Simulation summary

Formula; Method; Computed highest occupied to lowest unoccupied eigenvalue gap [eV]
spinel S2Ti; vdW-DF3-opt2; 0.000